DFT results

At the r²SCAN level, the RuAl(110)/O-terminated α-quartz SiO2(0001) coincidence interface with Mn substituted on Al sites (substitutional solute on the Al sublattice at 0.5 Å from the interfacial plane, 1.26 nm² per solute, 10:6 supercell matching, rotation 0°, in-plane strain in SiO2 of 1.1% and -1%) (remark: not checked against measurements; an idealized interface, with no sites tried inside the SiO2; the partner has distorted; the host has moments that may be an artifact; the interface was relaxed in a higher electronic state) shows a segregation energy from a substitutional site in bulk RuAl (negative if bound) of -0.25 eV.
According to r²SCAN, Ti_Al substitutional defect at the coincidence-site interface of RuAl(110) and Ta-terminated WC-structured TaN(0001) (substituting on the most open Al site, one solute atom per 1.51 nm², matched at 6:10 surface cells, rotated by 24.7°, TaN strained by 1.6% and -0.5%) (remark: not checked against measurements; an idealized interface, with no sites tried inside the TaN) has a segregation energy from a substitutional site in bulk RuAl (negative if bound) of 0.34 eV.
According to r²SCAN, Ti substituting for Al at the coincidence interface of RuAl(110) with Ti-terminated TiN(111) (solute replacing the most compressed Al atom, one per 1.64 nm², 13:21 surface-cell coincidence, 11.3° rotation, strain on TiN 1.7% and -1.2%) (remark: not checked against measurements; an idealized interface, with no sites tried inside the TiN) has a segregation energy from a substitutional site in bulk RuAl (negative if bound) of 0.14 eV.